Computed values

Fe4NiGa (C2/m) | r²SCAN | total magnetic moment per atom 1.8 Bohr magnetons per atom
Pd2PtSe3 (P4_2/mbc) | r²SCAN | shear modulus μ 29 GPa | elastic modulus (E) 79 GPa
Sr3Ca4Zn8Os(CO3)16 (R-3) | r²SCAN | total magnetic moment per atom 0.0 Bohr magnetons per atom
Cu16Cd7InCmSn7Te24S8 (P1) | r2SCAN+rVV10 (remark: the magnetic order is undecided) | maximum magnetic moment on an individual atom 6.65 Bohr magnetons | magnetic polarization J 0.05 T | energy by which FM order is favored over the best competing order 0.0 meV per magnetic atom
HfS6Ti3 (R-3), (10-11) face | r2SCAN+rVV10 | workfunction 4.8 eV
CoNi3Pt8 (P-3m1) | r²SCAN | enthalpy of formation -0.1 eV atom⁻¹
O4SiV2 (Pnma), neutral missing Si atom | r²SCAN | vacancy-induced Δμ_tot 2 Bohr magnetons
La2O5Si (Cmc2_1) | r²SCAN | total magnetic moment per atom 0.0 Bohr magnetons per atom
B5Ca10N15NaSr4 (P4/m) | r²SCAN (remark: the magnetic order is undecided) | total magnetic moment per atom 0.0 Bohr magnetons per atom
O4Tl3V (P6_3), (11-20) face | r²SCAN | E_surf 0.2 J/m²
P2SnZn (P-4m2) | r2SCAN+rVV10 | total magnetic moment per atom 0.0 Bohr magnetons per atom
cubic O3SrTi | HSE | calculated energy gap 3.3 eV [expt.: band gap 3.2 eV (bulk)]
HfN5Sc5 (C2/m), (20-1) face | r2SCAN+rVV10 | E_surf 1.7 J/m²
B2La2Pt5 (P4/mmm), C at an interstitial site | r²SCAN | binding energy (BE) of one additional C atom 0.98 eV | lattice volume expansion due to a single carbon interstitial 8.0 Å^3 | total magnetic moment of the cell with one extra C atom relative to the pristine cell 0.00 Bohr magnetons
CaSiSr (Pnma) | r²SCAN | ion-clamped dielectric constant (r²SCAN) 12.15
BiLi2O6Ta (P2/c) | HSE | calculated minimum direct energy gap 3.18 eV | calculated E_g (with SOC) 3.22 eV